Compound, Symmetry, System, Method, Result
rock-salt ZrO, Fm-3m, -, HSE06, D(E) averaged from about 0.2 eV below to about 0.2 eV above EF 0.389 states/eV per atom; mean carrier speed at the Fermi energy 7.574 10⁵ m/s
tetragonal Sn2CdPbSb4, "I-4, #82", -0.8% biaxial strain in the (001) plane, r2SCAN+rVV10, D(E) averaged from about 0.2 eV below to about 0.2 eV above EF 0.324 states/eV per atom; E_strain 0.413 meV/atom; avg. in-plane stress (+ = tension) -0.219 GPa
orthorhombic AgPdSc, "Cmcm, #63", on the lattice of ScPdZn, HSE06, D(E) averaged from about 0.2 eV below to about 0.2 eV above EF 0.456 states/eV per atom
tetragonal Mn4Fe, "I4/m, #87", on the lattice of FeNi4, PBEsol, D(E) averaged from about 0.2 eV below to about 0.2 eV above EF 1.570 states/eV per atom; spin polarisation near the Fermi level 0.03 %; largest on-site spin moment 0.565 μB
cubic Al2CuPt, "Fm-3m, #225", -, r2SCAN, D(E) averaged from about 0.2 eV below to about 0.2 eV above EF 0.205 states/eV per atom; mean carrier speed at the Fermi energy 11.93 10⁵ m/s; polycrystalline shear modulus in the Voigt-Reuss-Hill approximation 45.19 GPa; VRH-averaged elastic modulus E 124.7 GPa; C11 187.4 GPa; C12 165.6 GPa
rhombohedral VSiC2, "R3m, #160", on the lattice of MoSiC2, r2SCAN, D(E) averaged from about 0.2 eV below to about 0.2 eV above EF 0.544 states/eV per atom; mean carrier speed at the Fermi energy 2.346 10⁵ m/s; directionally averaged bare plasma frequency 3.001 eV; basal-plane Drude plasma energy ħω_p 2.946 eV; unscreened plasma frequency along c 3.110 eV; direction-averaged ρλ 15.30 10⁻¹⁶ Ω m²
NbCuNi6, Cmmm, -3% biaxial strain in the (001) plane, HSE12, D(E) averaged from about 0.2 eV below to about 0.2 eV above EF 0.282 states/eV per atom; E_strain 21.27 meV/atom; avg. in-plane stress (+ = tension) -9.748 GPa
monoclinic Zr4Ti2B3C, "C2, #5", -, LDA, D(E) averaged from about 0.2 eV below to about 0.2 eV above EF 0.630 states/eV per atom